Computed values

When SiH₄ (C2/c, No. 15) is calculated with HSE06+BSE, the binding energy of the lowest zero-momentum exciton is 1.921 eV, the EX (lowest bright state) is 6.039 eV, the strong-absorption onset (α = 10 μm⁻¹) is 5.923 eV, the optical reflectivity at a wavelength of 589 nm is 7.170 % and the n at 589 nm is 1.731.
When C₃H₅AuFN (P2₁/m, No. 11) is calculated with HSE06+BSE, the binding energy of the lowest zero-momentum exciton is 1.762 eV, the EX (lowest bright state) is 3.354 eV and the n_BSE(589 nm) is 1.874.
We ran HSE06+BSE on ZnO2 (Pa-3) (-1.5% uniaxial strain along [111]) and found that its binding energy of the lowest zero-momentum exciton is 1.110 eV, its EX (lowest bright state) is 3.509 eV and its n_BSE(589 nm) is 1.910.
When LiSeO₂F (P2₁/m, No. 11) is calculated with HSE06+BSE, the binding energy of the lowest zero-momentum exciton is 2.755 eV and the EX (lowest bright state) is 2.323 eV.
We ran HSE06+BSE on GeFBr (P21/m) (on the lattice of SnFBr) and found that its binding energy of the lowest zero-momentum exciton is 0.621 eV and its n_BSE(589 nm) is 2.278.
We ran HSE06+BSE on HfCaN₂O₈ (P3̄, No. 147) (in the unit cell of SrHfN₂O₈) and found that its binding energy of the lowest zero-momentum exciton is 1.181 eV, its EX (lowest bright state) is 4.689 eV and its n_BSE(589 nm) is 1.916.
We ran HSE06+BSE on CBr₄ (Cmc2₁, No. 36) and found that its binding energy of the lowest zero-momentum exciton is 2.212 eV and its EX (lowest bright state) is 3.271 eV.
When AsF₃ (P6₃/mmc, No. 194) is calculated with HSE06+BSE, the binding energy of the lowest zero-momentum exciton is 0.618 eV, the EX (lowest bright state) is 4.407 eV, the strong-absorption onset (α = 10 μm⁻¹) is 4.217 eV, the optical reflectivity at a wavelength of 589 nm is 17.31 % and the n at 589 nm is 2.425.